Simulation summary

Formula & Case & Functional & Remark & Distance from adsorbate F to the bonded surface Al atom [Å] & Height above the topmost non-hydrogen atom of the adsorbate-free surface [Å] \\
\hline
bare AlN(10-10) & F atom (bonded to Al of the surface; the higher in binding energy of 2 such) of reacted MoF6 (split into F4Mo (on Al and N) and 2 × F (on Al)), coverage 1.08 per nm² & r2SCAN+rVV10 & other products may be lower & 1.66 & 1.7 \\